DFT results

ωB97X-D3(BJ) run on transition state of the gas-phase protolysis Hf(N(CH3)2)4 + N2H4 → Hf(N(CH3)2)3(NH2NH) + HN(CH3)2, singlet path finished: length of the breaking Hf–N bond = 2.28 angstrom, Mayer bond order of the scissile hafnium–nitrogen bond = 0.55, length of the breaking H–N bond = 1.22 angstrom, Mayer bond order of the scissile hydrogen–nitrogen bond = 0.53, length of the forming Hf–N bond = 2.35 angstrom, Mayer's bond order for the nascent hafnium-nitrogen bond = 0.73